## InGaZnO$_4$ (amorphous), O atom (bonded to 2 In and 1 Ga at 1.85 to 2.14 Å) (the higher in coupling of 2 such), quenched structure 4, no defects
DFT-r2SCAN results
remark: such values missed their lab check; a learned potential made the glass
nuclear quadrupole coupling constant C_Q of ¹⁷O: 5.42 MHz
η$_Q$: 0.23